First-principles data

[HSE12] SrCa5Zn6 (#65): average DOS within approximately ±0.4 eV of the Fermi level = 0.515 states/eV per atom
[rev-vdW-DF2] La6NiSn2 (#225), copper substituting for nickel (Cu_Ni), 1 out of 4: average DOS within approximately ±0.4 eV of the Fermi level = 1.000 states/eV per atom
[HSE12] Ag5Cu4 (I4mm), neutral Ag vacancy (site 1 of 5), 36-atom cell: average DOS within approximately ±0.4 eV of the Fermi level = 0.221 states/eV per atom
[r2SCAN+rVV10] Hf3ZrNb2V2N8 (#1): average DOS within approximately ±0.4 eV of the Fermi level = 0.246 states/eV per atom
[r2SCAN+SOC] W2GeSi3 (P21/m): average DOS within approximately ±0.4 eV of the Fermi level = 0.128 states/eV per atom
[HSE06] MoIr4Rh2Ga (P4/mmm): average DOS within approximately ±0.4 eV of the Fermi level = 0.402 states/eV per atom, modulus of rigidity (Hill average) = 186.0 GPa, polycrystalline Young's modulus (Hill) = 468.0 GPa, C11 = 596.0 GPa, C12 = 128.5 GPa, C13 = 234.7 GPa
[mBEEF] GaAlNAs (#31), zinc substituting for aluminum (Zn_Al), 1 out of 8: average DOS within approximately ±0.4 eV of the Fermi level = 0.056 states/eV per atom
[r2SCAN] La4RuCu3 (#25), zinc substituting for copper (Zn_Cu) (next to 7 La and 2 Ru), 1 out of 12: average DOS within approximately ±0.4 eV of the Fermi level = 0.819 states/eV per atom